Within HSE03, MgRh5 [P-62m] (-1% biaxial strain in the (0001) plane) is found to have a volume of 13.7 Å³ per atom.

Within rVV10, ZnSiS3 [R-3] is found to have a volume of 18.7 Å³ per atom.

Within PBEsol, CdMg3Au2Pd6 [I4mm, #107] is found to have a volume of 15.8 Å³ per atom.

NiCoHfSi2 [I-4m2, #119] was studied in GAM, where its volume equals 12.8 Å³ per atom.